Simulation summary

CsAgS (Cmcm) by HSE06 -> calculated bandgap 3.0 eV
tetragonal cesium perrhenate (I4₁/a) by GGA-PBE -> average volume per atom 23 Å³ per atom
BaAg2SiTe4 (I222) by r2SCAN+rVV10 -> density ρ 5.88 g/cc, energy relative to the most stable decomposition products 13 meV/atom, cohesive energy Ec 3.54 eV atom⁻¹
BaCaSn (P63/mmc) by optB86b-vdW -> density ρ 4.60 g/cc, energy relative to the most stable decomposition products 74 meV/atom, DOS(EF) 0.13 per eV per atom